crystal & symmetry & case & theory & remark & result \\
\hline
amorphous indium gallium zinc oxide with an atomic ratio of In:Ga:Zn = 4:2:3 & - & In atom (with a share of the trapped electrons; neighbours O at 2.13, 2.18, 2.36, 2.38 and 2.58 Å; nearest metal In at 2.84 Å; 1.78 Å from the defect) at an O vacancy holding one H (charge -1; as H on metal; the missing O was bonded to 2 In and 1 Ga; nearest metals In at 1.8 Å, In at 1.8 Å, Ga at 2.1 Å, In at 3.1 Å and Ga at 3.2 Å) & HSE06 ΔSCF on r²SCAN geometries & not checked against measurements; a learned potential made the glass; it may ionize in a larger cell; metals trap two of the electrons, and in HSE06 such forms are almost never as stable as charge +1; without the cell's charged background, about 0.2 eV higher per unit of positive charge & In 3d core-level binding energy shift relative to the In average in the defect-free film -0.45 eV \\
cadmium(II) telluride (CdTe) & F-43m & under equibiaxial tensile strain in the (100) plane, relaxed along the normal & DFT (r2SCAN) & - & d(Cd–Te) of the most stretched bond at biaxial strain ε = 0% 2.838 Å; d(Cd–Te) of the most stretched bond at biaxial strain ε = 0.8% 2.843 Å; d(Cd–Te) of the most stretched bond at biaxial strain ε = 2% 2.851 Å; d(Cd–Te) of the most stretched bond at biaxial strain ε = 4% 2.863 Å; d(Cd–Te) of the most stretched bond at biaxial strain ε = 6% 2.876 Å; d(Cd–Te) of the most stretched bond at biaxial strain ε = 8% 2.890 Å \\
wurtzite cadmium monosulfide & - & interstitial Pd & G₀W₀@r²SCAN + r²SCAN+rVV10 relaxation energies & a lower state may be missing; less sure for a partly filled d or f shell; not converged with the cell's size; not checked against measurements & (+/0) donor level above the valence band 1.05 eV \\
amorphous In-Zn oxide (In:Zn = 1:3) & - & O atom (bonded to 1 In and 3 Zn at 1.95 to 2.11 Å), defect-free, quenched sample 7 & HSE06 on r²SCAN geometries & such values missed their lab check; a learned potential made the glass & ¹⁷O quadrupolar coupling constant C_Q -1.73 MHz \\
aluminium arsenide (AlAs) & F-43m & B substituting for Al at the As core of a 30° Shockley partial, Burgers vector 1/6⟨112⟩, line along ⟨110⟩, glide plane (111), core structure: glide set, with its core atoms paired along the line, one defect per 16.1 Å of line & DFT (r2SCAN) & - & B nearest-neighbour distance at the dislocation core (q = 0) 2.12 Å; Löwdin charge on B at the dislocation core in charge state 0 -0.35 e; separation between the most favourable binding site and the centre of the dislocation core in charge state 0 6.6 Å; ΔV/V (Voronoi) of its most favorable site in the clean core (q = 0) -2.7 % \\
Al vacancy near the interface of Si3N4 on polar Al0.25Ga0.75N surfaces & - & at 5.8 Å into Al0.25Ga0.75N off interface 1, the Al0.25Ga0.75N (0001) metal-polar face bordering Si3N4, with bonds to 4 N & hybrid DFT (HSE06) & one site in one model; a metastable level; the defect moves or rebonds away from this site; this method missed its lab check & thermodynamic charge transition level ε(+3/+2) referenced to the Al0.25Ga0.75N valence band maximum 1.18 eV; energy from the +3/+2 defect transition level up to the Al0.25Ga0.75N CBM 2.54 eV; +3/+2 trap level above the valence band edge of amorphous Si3N4 0.36 eV; E_CBM(a-Si3N4) − ε(+3/+2) 4.09 eV; thermodynamic charge transition level ε(+2/+1) referenced to the Al0.25Ga0.75N valence band maximum 1.03 eV; energy from the +2/+1 defect transition level up to the Al0.25Ga0.75N CBM 2.69 eV \\
F-terminated Si(100)-(2×1) (one F per dimer atom) & - & N atom (bonded to 2 C and Zr; one of 2 alike) of intact adsorbed ZrCp(NMe2)3, adsorbed at a surface density of 0.85 × 10¹⁴ per cm² & PBEsol ΔSCF on r²SCAN+rVV10 geometries & not checked against measurements; at best metastable, as a reacted form is lower & ΔE_B(N 1s) referenced to the mean of 3 N atoms bonded to 2 C and Zr in gas-phase CpZr(NMe2)3 0.62 eV \\
ditungsten nitride (W2N) & I41/amd & Co_{i} migration & DFT (r2SCAN) & not checked against measurements; the host's order may not be its lowest; the ideal crystal is unstable in this method; a lower, disordered structure isn't counted & migration barrier in all three dimensions 1.92 eV; solution energy at the highest saddle point, relative to bulk Co 5.56 eV \\
4H-carborundum & - & defect pair of a Si-on-C antisite and a S substitutional on C, 4H host, C1-symmetric defect of net charge 0 & RPBE at r²SCAN's lattice & - & average distance between the defect Si atom and 4 neighboring Si atoms 2.150 Å \\
initially bare rutile SnO2(110), after replacing 4.7 O per nm² by S & - & reaction O(surface) + 1/2 S2(g) → S(surface) + 1/2 O2(g), 1.29 nm² cell & rev-vdW-DF2//r²SCAN+rVV10 & not checked against measurements; sensitive to the slab's thickness & mean ΔE_rxn from zero up to this coverage 1.09 eV \\
aminated m-HfO2(001) (bridging NH2: 3.8 nm⁻², bridging OH: 3.8 nm⁻²) & - & band of the Mo-O stretch of O bonded to Hf and Mo (mixed with the wag of NH2 bonded to two Hf; one mode per cell) at the reacting site after the step N-H* + MoO2Cl2 → N-MoO2Cl* + HCl, simulation cell of 1.1 nm² & r²SCAN+rVV10 & the product may have lower forms & mean bond length ⟨r⟩ of the stretching bonds 1.792 Å; longitudinal interatomic force constant (Cartesian IFC) of the bond 27.1 eV/Å²; fraction of the band's vibrational character from the assigned motion 53 % \\
the reaction SiHI2* → SiI2* + H* on Si-terminated Mo3Si(110) precovered with 14.8 F per nm² & - & 1.35 nm² cell & harmonic transition-state theory on optB88-vdW//rev-vdW-DF2 & the same calculation in rev-vdW-DF2 missed its lab check on clean surfaces' barriers; the surface itself rearranges; the layer rearranges into a lower form than its reference; the layer has a lower arrangement that the search missed; the layer rearranges into a higher form than its reference, and a lower one may exist; may include a further rebuilding of the surface & common logarithm of the rate constant of the back reaction in s⁻¹ per site, at 300 °C and unit coverages 4.7 \\